DFT results

Sn5Ge4Si in No. 8 by DFT-LDA => near-Fermi-level density of states (DOS, window half-width ≈ 0.4 eV) 0.087 states/eV per atom
Ti3WCo2 in P4/mmm by optB88-vdW => near-Fermi-level density of states (DOS, window half-width ≈ 0.4 eV) 0.975 states/eV per atom